a free-standing (100) film of 6 cation layers cut from monoclinic (P21/c) Hf0.5Zr0.5O2, Hf and Zr in alternate planes, with 2 HCl taken up on each face per 27 Å² cell by PBEsol on r²SCAN+rVV10 geometries (remark: not checked against measurements; sensitive to the arrangement of H) → magnitude of the vacuum-level step across the film 0.00 eV
WBr3⁺ formation from gas-phase WClBr3 (e⁻ + WClBr3 → WBr3⁺ + Cl + 2e⁻) by ωB97M-V//ωB97X-D3(BJ) (remark: not checked against measurements; a ground state's spin is unsure) → thermochemical reaction threshold ΔE(0 K) 11.94 eV
clean (110) surface of tungsten, SiH3(NSi2H6) adsorbed on a full inhibitor layer of aniline (bound by aniline → C6H6N* + ½ H2; 2.0 per nm²), less one molecule per cell,, 1.48 nm² slab cell, gas phase at 10 Pa by transition-state theory on r²SCAN+rVV10 (remark: not checked against measurements; with estimated vibrations) → log10 of the equilibrium fractional coverage by the intact molecule at 250 °C, ignoring reactions 0.0
amorphous In-Ga-Zn-O (In:Ga:Zn = 4:2:3), nearest metal to an H on metal at interstitial H (charge -1) by LAK on r²SCAN geometries (remark: such values missed their lab check; a learned potential made the glass; some sites include a lasting rearrangement of the glass; most sites probably have a lower form) → arithmetic mean of the unsigned ⁶⁷Zn quadrupole couplings C_Q (eQV_zz/h) at 7 such zinc sites 21.6 MHz, min abs(C_Q) of ⁶⁷Zn over 7 sites where the atom is Zn 9.5 MHz, ⁶⁷Zn C_Q magnitude (max of 7 Zn sites) 34.0 MHz, standard deviation (1σ) of the magnitude of the ⁶⁷Zn quadrupolar coupling constant C_Q over 7 Zn sites 7.4 MHz, size of the quadrupole coupling C_Q of ⁶⁷Zn (mean over the 4 sites where it's bonded to 3 O and 1 H) 25.2 MHz, size of the quadrupole coupling C_Q of ⁶⁷Zn (mean over the 3 sites where it's bonded to 4 O and 1 H) 16.9 MHz
the gas-phase dissociative ionization e⁻ + CHF2Cl → CHF2⁺ + Cl + 2 e⁻ by ωB97M-V//ωB97X-D3(BJ) → thermochemical reaction threshold ΔE(0 K) 12.30 eV
bixbyite In2O3 in Ia-3, Co on In's site, S6-symmetric In site, neutral, 1e20 defects/cm³ by PBEsol (partly with r²SCAN force constants) + T-matrix and Boltzmann transport (remark: the same calculation in r2SCAN missed its lab check) → mean phonon-defect scattering rate at 0.5 THz (mass perturbation only) 0.0040 ns⁻¹, mean phonon-defect scattering rate at 1 THz (mass perturbation only) 0.062 ns⁻¹, mean phonon-defect scattering rate at 1.5 THz (mass perturbation only) 0.31 ns⁻¹, mean phonon-defect scattering rate at 2 THz (mass perturbation only) 1.1 ns⁻¹, mean phonon-defect scattering rate at 3 THz (mass perturbation only) 10 ns⁻¹, mean phonon-defect scattering rate at 4 THz (mass perturbation only) 23 ns⁻¹
aqueous-phase [Fe(CH5N)(H2O)5]3+, octahedral, sextet, ligand bound by 1 amine N; ligand, in any protonation state: methylamine by ωB97M-V/SMD//B3LYP-D4 with 12 explicit outer waters → combined IAO charge of all outer-sphere H2O molecules 0.87 e
step in which adsorbed HCOOH and adsorbed O react to give adsorbed HCOO and adsorbed OH on Ru(10-11) by harmonic transition-state theory on optB88-vdW//rev-vdW-DF2 (remark: the same calculation in rev-vdW-DF2 missed its lab check on barriers) → log10 k_fwd (s⁻¹ per site, unit coverages) at 200 °C 13.0, log10 k_fwd (s⁻¹ per site, unit coverages) at 300 °C 13.1, log10 k_fwd (s⁻¹ per site, unit coverages) at 400 °C 13.1, log10 of the site-normalized backward rate constant in s⁻¹ at unit coverages, 300 °C 7.5
ligand redistribution PtCl2(CO)2(g) + SiH2Cl2(g) → PtHCl(CO)2(g) + SiHCl3(g) by PW6B95-D3(BJ)//ωB97X-D3(BJ) (remark: not checked against measurements) → Δ‡H at 298 K (singlet PES, referenced to separated reactants) 99.5 kJ mol⁻¹
Si3N4 in P6_3/m, #176, structure type: β-Si3N4, uniaxial loading ⊥ (10-10), zero lateral strain by GGA-PBEsol → true stress in tension at 18% strain 53.7 GPa, true stress in tension at 20% strain 54.1 GPa
ordered In0.75Al0.25As in P-43m, #215, fluorine at an interstitial site, ordered phase of the alloy by DD-RSH-CAM (remark: a lower state may be missing; spin-orbit coupling matters here, and is left out; this method missed its lab check) → transition level (+/−) above E_v 0.22 eV, transition level (+/−) below E_c 0.93 eV
clean Si(001)-(2×1) with a subsurface P atom under the reaction site, reaction GeH4(g) → GeH3* + H* (dissociative adsorption) at the two atoms of one dimer (bare Si and bare Si), lateral cell area of 2.36 nm² by HSE06-D3(BJ)//r²SCAN+rVV10 (remark: r2SCAN+rVV10 missed its lab check on barriers; its electronic state is in doubt) → transition-state energy relative to the adsorbed state 0.29 eV, relative energy of the transition state (zero = separated reactants) -0.24 eV, energy barrier of the reverse step 2.32 eV